DFT results

r2SCAN molecular dynamics gives the recoil ejection of Cu from the surface of initially adsorbate-free Cu(111) slab with H added at an areal density of 1.5 nm⁻² (kick along the outward normal to the Cu atom, which has 9 Cu-Cu and 1 Cu-H bonds to the surface and lies 0.96 Å below the highest atom, 0.66 nm² cell at 0 K, one trajectory after a recoil of 4.851 eV, the departing fragment being the kicked atoms with any ligands that hung on them, less any that have broken away) a restoring (binding) force on the ejecting fragment at 145.99 fs of 0.32 eV/Å and a restoring (binding) force on the ejecting fragment at 192.19 fs of 0.16 eV/Å. r2SCAN molecular dynamics predicts that the recoil ejection of Br from the surface of initially adsorbate-free Al(110) slab with Br added at an areal density of 17.8 nm⁻² (kick along the outward normal to the Br atom, which has 1 Br-Al bond to the surface and is outermost, 0.90 nm² cell at 0 K, one trajectory after a recoil of 5.424 eV, the departing fragment being the kicked atoms with any ligands that hung on them, less any that have broken away) has a restoring (binding) force on the ejecting fragment at 15.4 fs of 1.85 eV/Å, a restoring (binding) force on the ejecting fragment at 32.02 fs of 2.12 eV/Å, a restoring (binding) force on the ejecting fragment at 47.72 fs of 2.17 eV/Å, a restoring (binding) force on the ejecting fragment at 69.84 fs of 1.99 eV/Å, a restoring (binding) force on the ejecting fragment at 99.27 fs of 2.04 eV/Å and a restoring (binding) force on the ejecting fragment at 141.59 fs of -3.06 eV/Å.